Simulation summary

According to PET-OMat-S (machine-learned potential), Al3B3N5As (P3m1) (remark: doubtful: it includes the strain energy of another functional's geometry) has a heat of formation of -0.7 eV/atom.
At the PW91 level, Ge2SiC3 (Cm, #8) (remark: doubtful: it includes the strain energy of another functional's geometry) shows a heat of formation of 0.5 eV/atom.
According to LAK, BeGeF4 (Pnma, #62) (remark: doubtful: it includes the strain energy of another functional's geometry) has a heat of formation of -2.9 eV/atom.
According to r²SCAN, PdLi2S2 (Immm, #71) has a heat of formation of -1.0 eV/atom.
According to PET-MAD-S 1.6 (machine-learned potential), ZnCd2S2Se (Imm2, #44) has a heat of formation of -0.9 eV/atom.
According to r²SCAN, ordered Ge0.2Si0.8C (I-4m2, #119) (remark: doubtful: it includes the strain energy of another functional's geometry) has a heat of formation of -0.2 eV/atom.
According to MACE-MPA-0 (machine-learned potential), Zr3Pb2CaO9 (Amm2, #38) has a heat of formation of -2.8 eV/atom.
At the GGA-PBE level, MgGeSn2O6 (R3, #146) shows a heat of formation of -1.7 eV/atom.
According to GGA-PBE, Al4C2Sn (R3m, #160) (remark: doubtful: it includes the strain energy of another functional's geometry) has a heat of formation of 0.1 eV/atom.
According to rev-vdW-DF2, Au2PdPt (P2/m, #10) (remark: doubtful: it includes the strain energy of another functional's geometry) has a heat of formation of 0.0 eV/atom.
At the PET-MAD-S 1.6+D3(BJ) (machine-learned potential) level, rock salt zinc sulphide (Fm-3m, #225) shows a heat of formation of -0.8 eV/atom. In experiments on ZnS (cubic, F-43m), the formation enthalpy is -205.2 kJ/mol (298 K).
According to PBEsol+D3(BJ), AlGa2As2Sb (I-4m2, #119) has a heat of formation of -0.2 eV/atom.
At the LDA level, SnGe6Pb (P3m1, #156) (remark: doubtful: it includes the strain energy of another functional's geometry) shows a heat of formation of 0.1 eV/atom.
According to GGA-PBE, AuNiMn2 (P4/mmm, #123) has a heat of formation of 0.0 eV/atom.
At the GGA-PBEsol level, Ru2C3 (P6_3/mmc, #194) shows a heat of formation of 0.5 eV/atom.
At the GGA-PBEsol level, Zr3SiO8 (Amm2, #38) shows a heat of formation of -3.2 eV/atom.